Computed values

amorphous InGaZnO4 quenched at 3 K/ps, Zn atom (bonded to 5 O; to 4 O without the defect; 3.83 Å from the defect) at interstitial H (charge +1; as a hydroxyl; nearest metals Zn at 2.4 Å, Zn at 2.4 Å, In at 2.6 Å, Zn at 2.7 Å and In at 2.9 Å) | r²SCAN (remark: such values missed their lab check; a learned potential made the glass) | C_Q (e²qQ/h) of ⁶⁷Zn -22.2 MHz | η (EFG) 0.64
methylated amorphous SiO2 (a model of SiOCH), with 2.8 Si-CH3 and 1.4 OH per nm², (tert-butyl)(dimethylamino)dimethylsilane adsorbed, 1.45 nm² cell, gas at 10 Pa | transition-state theory on r2SCAN+rVV10 (remark: not checked against measurements; one patch of a glass that a learned potential made; the slab may have a lower form) | log10 θ_eq of the intact molecule at 250 °C, neglecting reactions -7.6